DFT results

| Compound | Case | Functional | Shortest Ti–N bond length [Å] | Distance from Ti to its farthest bonded N neighbor [Å] | Ti–Cl(ads) bond length [Å] |
|---|---|---|---|---|---|
| clean TiN(100) surface | surface Ti atom (bonded to 5 N, and to Cl of the adsorbate; level with the adsorbate-free surface's top heavy atom; one of 4 alike) beside intact adsorbed WCl5, adsorbate coverage of 0.86 per nm² | r²SCAN+rVV10 | 2.10 | 2.16 | 2.42 |